Computed values

compound  space group  system  theory  remark  work function φ [eV]
YFe$_4$Ge$_2$(100) surface  P4$_2$/mnm, no. 136  7.1 Å film  r²SCAN  doubtful  4.52
Nb$_5$Ga$_3$(101) surface  I4/mcm, no. 140  6.8 Å film  BEEF-vdW  -  4.05
Ag$_2$PdSn(11$\bar{2}$0) surface  P$\bar{6}$m2, no. 187  7.5 Å film  r2SCAN+SOC  -  4.43
Sr$_4$In$_2$Ga  -  (10$\bar{1}$1) slab, about 14 Å thick (on the ordered crystal's own axes), with Ca for the outermost Sr  HSE  -  3.07